Calculated properties

Compound  Symmetry  Case  Method  E_vac − E_CBM [eV]
BeHgZn2S4  #160  (11-20) surface plane, t_film = 7.5 Å  r²SCAN  3.95